First-principles data

Crystal	Case	Method	Remark	C-H bond distance [angstrom]	Carbon–carbon bond length [angstrom]	Height h above the top non-H atom of the adsorbate-free slab [angstrom]
low-cristobalite SiO2 (101) facet terminated by single silanols at 4.9/nm²	C atom (in C12H15Hf; bonded to 3 H and C; one of 2 alike) of the adsorbed product of the step O-Hf(MeCp)2(OMe)* → O-HfH(MeCp)2* + H2C=O (earlier: Hf(MeCp)2Me(OMe) binds at O-H and loses Me as CH4), adsorbed at an areal density of 0.61/nm²	r²SCAN+rVV10	the product may have lower forms	1.09	1.49	3.0